## ZrTiC (R3m)
DFT (r2SCAN) results
N(E) within ~0.2 eV of E_F: 0.572 states/eV per atom
mean Fermi velocity ⟨v_F⟩: 3.240 10⁵ m/s